DFT (r2SCAN) predicts that a Ga atom (bonded to 5 O; 2.35 Å from the defect) at interstitial H (charge -1; as H on metal; nearest metals Ga at 1.6 Å, Ga at 2.3 Å, Ga at 2.4 Å, Ga at 2.8 Å and Ga at 3.0 Å) in a-InGaO (In:Ga = 1:5) (remark: such values missed their lab check; a learned potential made the glass; usually not the lowest form at this charge) has a ⁷¹Ga quadrupolar coupling constant C_Q of 15.4 MHz and an asymmetry η$_Q$ of the quadrupole coupling tensor of 0.41.
LAK on r²SCAN geometries predicts that a Ga atom (bonded to 4 O; 3.68 Å from the defect) at an O vacancy holding two H (charge 0; as two H on metals; the missing O was bonded to 1 In and 3 Zn; nearest metals Zn at 1.8 Å, In at 1.9 Å, Zn at 2.0 Å, Zn at 3.2 Å and Zn at 3.2 Å) in reduced-density amorphous InGaZnO$_4$ (ρ = 4.75 g cm⁻³) (remark: such values missed their lab check; a learned potential made the glass; includes a lasting rearrangement of the glass) has a ⁷¹Ga quadrupolar coupling constant C_Q of 26.0 MHz.
DFT (r2SCAN) gives a Ga atom (bonded to 4 O; 3.31 Å from the defect) at an O vacancy (charge 0; the missing O was bonded to 2 Ga and 1 Zn; nearest metals Ga at 1.4 Å, Ga at 1.6 Å, Zn at 2.4 Å, Ga at 3.1 Å and Ga at 3.3 Å) in a-GaZnO (Ga:Zn = 2:1) (remark: such values missed their lab check; a learned potential made the glass) a ⁷¹Ga quadrupolar coupling constant C_Q of -15.9 MHz and an asymmetry η$_Q$ of the quadrupole coupling tensor of 0.30.
LAK on r²SCAN geometries predicts that a Ga atom (bonded to 4 O; 3.90 Å from the defect) at an O vacancy holding one H (charge +1; as H on metal; the missing O was bonded to 3 Ga; nearest metals Ga at 1.9 Å, Ga at 2.0 Å, Ga at 2.4 Å, Ga at 2.8 Å and Ga at 3.6 Å) in amorphous Ga2O3 (remark: such values missed their lab check; a learned potential made the glass) has a ⁷¹Ga quadrupolar coupling constant C_Q of -11.0 MHz.
r²SCAN with semicore states gives a Ga atom (bonded to 5 O at 1.85 to 2.16 Å) in amorphous oxide with a metal composition of In:Ga:Zn = 1:4:1 (defect-free quenched configuration #3) (remark: such values missed their lab check; a learned potential made the glass) a ⁷¹Ga quadrupolar coupling constant C_Q of -14.8 MHz.
HSE06 on r²SCAN geometries gives a Ga atom (with a share of the trapped electrons; neighbours O at 1.93, 1.95 and 1.99 Å; nearest metal Zn at 2.51 Å; 1.77 Å from the defect) at an O vacancy with one H 3.9 Å away (charge -1; as H on metal; the missing O was bonded to 1 In, 2 Ga and 1 Zn; the metals nearest to the vacant site are Zn at 1.5 Å, Ga at 1.8 Å, Ga at 2.1 Å, Zn at 2.6 Å and In at 3.6 Å) in amorphous oxide with a metal composition of In:Ga:Zn = 2:3:1 (remark: such values missed their lab check; a learned potential made the glass; metals trap two of the electrons, and in HSE06 such forms are almost never as stable as charge +1) a ⁷¹Ga quadrupolar coupling constant C_Q of -28.3 MHz and an asymmetry η$_Q$ of the quadrupole coupling tensor of 0.10.
r²SCAN with semicore states gives a Ga atom (bonded to 5 O at 1.84 to 2.08 Å) in a-InGaO (In:Ga = 2:1) (defect-free quenched configuration #6) (remark: such values missed their lab check; a learned potential made the glass) a ⁷¹Ga quadrupolar coupling constant C_Q of 10.7 MHz.
HSE06 on r²SCAN geometries gives a Ga atom (bonded to 5 O; 3.73 Å from the defect) at an O vacancy holding two H (charge +2; as one H on metal and a hydroxyl; the missing O was bonded to 2 In and 2 Zn; nearest metals In at 1.9 Å, Zn at 2.1 Å, Zn at 2.2 Å, In at 2.6 Å and Zn at 3.7 Å) in amorphous oxide with a metal composition of In:Ga:Zn = 5:1:3 (remark: such values missed their lab check; a learned potential made the glass; the sign means little, as η is near 1) a ⁷¹Ga quadrupolar coupling constant C_Q of -9.9 MHz.
LAK on r²SCAN geometries predicts that a Ga atom (bonded to 4 O; 3.31 Å from the defect) at interstitial H (charge -1; as H on metal; nearest metals Ga at 1.7 Å, Zn at 1.7 Å, Ga at 3.0 Å, Ga at 3.1 Å and Ga at 3.2 Å) in amorphous Ga-Zn oxide (Ga:Zn = 5:1) (remark: such values missed their lab check; a learned potential made the glass; usually not the lowest form at this charge; includes a lasting rearrangement of the glass) has a ⁷¹Ga quadrupolar coupling constant C_Q of -18.2 MHz.
HSE06 on r²SCAN geometries predicts that a Ga atom (bonded to 4 O; 3.59 Å from the defect) at interstitial H (charge -1; as H on metal; nearest metals Ga at 1.6 Å, Zn at 1.7 Å, Zn at 2.7 Å, Ga at 2.7 Å and Ga at 3.2 Å) in a-GaZnO (Ga:Zn = 1:1) (remark: such values missed their lab check; a learned potential made the glass; usually not the lowest form at this charge; includes a lasting rearrangement of the glass) has a ⁷¹Ga quadrupolar coupling constant C_Q of -19.5 MHz.
HSE06 on r²SCAN geometries gives a Ga atom (bonded to 5 O; 3.30 Å from the defect) at an O vacancy (charge +2; the missing O was bonded to 2 In and 1 Ga; nearest metals In at 2.1 Å, Ga at 2.2 Å, In at 2.5 Å, In at 2.9 Å and In at 3.1 Å) in a-InGaO (In:Ga = 1:2) (remark: such values missed their lab check; a learned potential made the glass; includes a lasting rearrangement of the glass) a ⁷¹Ga quadrupolar coupling constant C_Q of 20.8 MHz.
DFT (r2SCAN) gives a Ga atom (bonded to 5 O; 2.84 Å from the defect) at an O vacancy holding one H (charge -1; as H on metal; the missing O was bonded to 1 In and 2 Zn; nearest metals Zn at 1.2 Å, In at 1.8 Å, Zn at 2.0 Å, Zn at 3.2 Å and Zn at 3.3 Å) in amorphous oxide with a metal composition of In:Ga:Zn = 2:1:3 (remark: such values missed their lab check; a learned potential made the glass; it may ionize in a larger cell; metals trap two of the electrons, and in HSE06 such forms are almost never as stable as charge +1) a ⁷¹Ga quadrupolar coupling constant C_Q of 12.7 MHz and an asymmetry η$_Q$ of the quadrupole coupling tensor of 0.61.
HSE06 on r²SCAN geometries gives a Ga atom (bonded to 4 O; 3.93 Å from the defect) at an O vacancy with one H 3.4 Å away (charge -1; as H on metal; the missing O was bonded to 3 In and 1 Ga; the metals nearest to the vacant site are In at 1.5 Å, In at 2.0 Å, Ga at 2.2 Å, In at 3.3 Å and Ga at 3.6 Å) in a-InGaO (In:Ga = 1:1) (remark: such values missed their lab check; a learned potential made the glass; metals trap two of the electrons, and in HSE06 such forms are almost never as stable as charge +1) a ⁷¹Ga quadrupolar coupling constant C_Q of -11.5 MHz.
DFT (r2SCAN) predicts that a Ga atom (bonded to 4 O; 3.51 Å from the defect) at interstitial H (charge +1; as a hydroxyl; nearest metals Zn at 2.4 Å, In at 2.6 Å, Zn at 2.8 Å, Ga at 3.2 Å and Ga at 3.4 Å) in amorphous oxide with a metal composition of In:Ga:Zn = 3:2:1 (remark: such values missed their lab check; a learned potential made the glass) has a ⁷¹Ga quadrupolar coupling constant C_Q of 22.9 MHz and an asymmetry η$_Q$ of the quadrupole coupling tensor of 0.65.
r²SCAN with semicore states gives a Ga atom (bonded to 4 O at 1.80 to 1.86 Å) (the lower in coupling of 2 such) in amorphous oxide with a metal composition of In:Ga:Zn = 1:3:2 (defect-free quenched configuration #6) (remark: such values missed their lab check; a learned potential made the glass) a ⁷¹Ga quadrupolar coupling constant C_Q of -11.2 MHz.
HSE06 on r²SCAN geometries predicts that a Ga atom (bonded to 5 O; to 4 O without the defect; 2.29 Å from the defect) at interstitial H (charge +1; as a hydroxyl; nearest metals Ga at 2.3 Å, In at 2.7 Å, In at 2.7 Å, In at 2.9 Å and In at 2.9 Å) in amorphous oxide with a metal composition of In:Ga:Zn = 3:1:2 (remark: such values missed their lab check; a learned potential made the glass; includes a lasting rearrangement of the glass) has a ⁷¹Ga quadrupolar coupling constant C_Q of -9.3 MHz.
HSE06 on r²SCAN geometries gives a Ga atom (neighbours O at 1.84, 1.88 and 1.91 Å; H at 1.54 Å; nearest metal Zn at 2.79 Å; 1.54 Å from the defect) at an O vacancy holding one H (charge -1; as H on metal; the missing O was bonded to 3 Ga; nearest metals Ga at 1.5 Å, Ga at 1.9 Å, Ga at 2.0 Å, Zn at 2.5 Å and Zn at 3.4 Å) in amorphous Ga-Zn oxide (Ga:Zn = 1:2) (remark: such values missed their lab check; a learned potential made the glass; it may ionize in a larger cell; metals trap two of the electrons, and in HSE06 such forms are almost never as stable as charge +1) a ⁷¹Ga quadrupolar coupling constant C_Q of -29.0 MHz and an asymmetry η$_Q$ of the quadrupole coupling tensor of 0.20.
LAK on r²SCAN geometries gives a Ga atom (neighbours O at 1.81, 1.82 and 1.93 Å; H at 1.60 Å; nearest metal Ga at 3.05 Å; 1.6 Å from the defect) at an O vacancy holding one H (charge +1; as H on metal; the missing O was bonded to 1 In, 1 Ga and 1 Zn; nearest metals Ga at 1.7 Å, In at 2.3 Å, Zn at 2.4 Å, In at 3.3 Å and Zn at 3.3 Å) in amorphous oxide with a metal composition of In:Ga:Zn = 2:1:2 (remark: such values missed their lab check; a learned potential made the glass) a ⁷¹Ga quadrupolar coupling constant C_Q of 23.7 MHz and an asymmetry η$_Q$ of the quadrupole coupling tensor of 0.48.
LAK on r²SCAN geometries predicts that a Ga atom (with a share of the trapped electrons; neighbours O at 1.82, 1.87 and 1.94 Å; nearest metal In at 2.59 Å; 2.11 Å from the defect) at an O vacancy holding one H (charge -1; as H on metal; the missing O was bonded to 2 In, 1 Ga and 1 Zn; nearest metals Zn at 2.0 Å, Ga at 2.1 Å, In at 2.3 Å, In at 2.5 Å and In at 3.2 Å) in amorphous oxide with a metal composition of In:Ga:Zn = 3:1:1 (remark: such values missed their lab check; a learned potential made the glass; it may ionize in a larger cell; metals trap two of the electrons, and in HSE06 such forms are almost never as stable as charge +1) has a ⁷¹Ga quadrupolar coupling constant C_Q of 27.2 MHz and an asymmetry η$_Q$ of the quadrupole coupling tensor of 0.18.
HSE06 on r²SCAN geometries predicts that a Ga atom (bonded to 5 O; 3.75 Å from the defect) at an O vacancy (charge +2; the missing O was bonded to 4 In; nearest metals In at 2.0 Å, In at 2.6 Å, In at 2.6 Å, In at 2.7 Å and In at 3.6 Å) in amorphous oxide with a metal composition of In:Ga:Zn = 4:1:1 (remark: such values missed their lab check; a learned potential made the glass; includes a lasting rearrangement of the glass) has a ⁷¹Ga quadrupolar coupling constant C_Q of 9.3 MHz.
DFT (r2SCAN) gives a Ga atom (bonded to 4 O; 3.87 Å from the defect) at an O vacancy with one H 2.5 Å away (charge -1; as H on metal; the missing O was bonded to 1 Ga and 2 Zn; the metals nearest to the vacant site are Zn at 1.3 Å, Ga at 1.7 Å, Ga at 2.8 Å, Zn at 2.9 Å and Zn at 3.4 Å) in amorphous oxide with a metal composition of In:Ga:Zn = 1:3:6 (remark: such values missed their lab check; a learned potential made the glass; metals trap two of the electrons, and in HSE06 such forms are almost never as stable as charge +1; the sign means little, as η is near 1) a ⁷¹Ga quadrupolar coupling constant C_Q of -16.7 MHz and an asymmetry η$_Q$ of the quadrupole coupling tensor of 0.98.
LAK on r²SCAN geometries predicts that a Ga atom (bonded to 5 O; 3.44 Å from the defect) at interstitial H (charge -1; as H on metal; nearest metals In at 1.8 Å, In at 2.1 Å, In at 2.8 Å, Ga at 3.1 Å and In at 3.2 Å) in amorphous oxide with a metal composition of In:Ga:Zn = 2:1:1 (remark: such values missed their lab check; a learned potential made the glass; usually not the lowest form at this charge) has a ⁷¹Ga quadrupolar coupling constant C_Q of -12.3 MHz.